DFT (LDA) gives HfRu2Ge (Fm-3m) a density of electronic states g(E) within roughly 0.2 eV on either side of the Fermi level of 0.102 states/eV per atom. DFT (r2SCAN) predicts that Rh2ZnAl (Fm-3m) has a density of electronic states g(E) within roughly 0.2 eV on either side of the Fermi level of 0.265 states/eV per atom and an average Fermi velocity of 8.209 10⁵ m/s.